First-principles data

Task: estimate the GGA-PBEsol result for B diffusion along the coincidence interface of Ru(0001) with β-Si3N4(0001) (matched at 25:3 surface cells, rotated by 30°, Si3N4 strained by 2.6% and 2.6%) (remark: the same calculation in r2SCAN missed its lab check; an idealized interface).
Answer: migration barrier of the interstitial B (along [2-1-10]) 1.95 eV and migration barrier of the interstitial B (along [01-10]) 1.95 eV